According to r2SCANh, PbBeZn2S4 in P3m1, no. 156 (with the lattice vectors of PbBeZn2Se4) has a calculated minimum direct band gap of 1.787 eV. Measurements on SrS (NaCl type, Fm-3m) at ambient pressure find a smallest direct gap of 4.83 eV (single crystal, 2 K, direct gap at X point). According to HSE06 hybrid DFT, CsCl-type strontium sulphide (pressure: 1.5 GPa) has a calculated minimum direct band gap of 2.847 eV and a m_h* (harmonic average over directions) of 0.418 mₑ. According to DD-r2SCANH, C2H8BrNOGe in P-1, no. 2 (pressure: 4.5 GPa) has a calculated minimum direct band gap of 6.707 eV. According to HSE06 hybrid DFT, Hf2SiGeO8 in I-4m2, no. 119 has a calculated minimum direct band gap of 6.967 eV, a m_h* (harmonic average over directions) of 2.661 mₑ and a 50th-percentile optical transition energy of 11.93 eV.